formula & symmetry & theory & result \\
\hline
Hf2ZrN4 & Fd-3m & the study of doping limits (r2SCAN, against HSE06's band edges) & p-type doping limit above the valence-band top 0.67 eV; n-type doping limit below the conduction-band bottom -0.94 eV \\
GaGeO₃ & P2₁/c & the study of doping limits (r2SCAN, against HSE06's band edges) & p-type doping limit above the valence-band top 1.52 eV \\
Ca2ScTaO6 & P21/c & the study of doping limits (r2SCAN, against HSE06's band edges) & p-type doping limit above the valence-band top 1.88 eV; n-type doping limit below the conduction-band bottom 0.44 eV \\
La3ScO6 & Ia-3 & the study of doping limits (r2SCAN, against HSE06's band edges) & p-type doping limit above the valence-band top 0.75 eV; n-type doping limit below the conduction-band bottom -0.03 eV \\